Simulation summary

compound & system & theory & remark & C_Q(¹⁷O) [MHz] & quadrupolar asymmetry parameter ηQ \\
\hline
amorphous InGaZnO4 quenched at 270 K/ps & O atom (neighbours Ga at 1.88 Å (which has 3 O), Zn at 2.07 Å (4 O), In at 2.34 Å (6 O), In at 2.39 Å (5 O); 2.88 Å from the defect) at an O vacancy holding one H (charge +1; as H on metal; the missing O was bonded to 1 In and 2 Ga; nearest metals Ga at 1.8 Å, Ga at 2.0 Å, In at 2.5 Å, In at 3.2 Å and Zn at 3.2 Å) & r2SCAN & such values missed their lab check; a learned potential made the glass; includes a lasting rearrangement of the glass & -3.45 & 0.31 \\